First-principles data

DFT (r2SCAN) gives K on Ba's site in rhombohedral BaTiO3 (space group R3m) a Q_Bader(K), q = +1 of 0.84 e and a Q_Bader(K), q = -1 of 0.83 e.

r²SCAN+rVV10 predicts that a K interstitial in 2H-MoTe₂ (space group No. 194) has a Q_Bader(K), q = +1 of 0.69 e.

DFT (r2SCAN) predicts that a K interstitial in ordered Mg₀.₅Zn₀.₅O (space group No. 26) (an ordered alloy) has a Q_Bader(K), q = +1 of 0.73 e.

DFT (r2SCAN) gives a K interstitial in ordered In₀.₂₅Al₀.₇₅As (space group No. 215) (an ordered alloy) a Q_Bader(K), q = +1 of 0.60 e.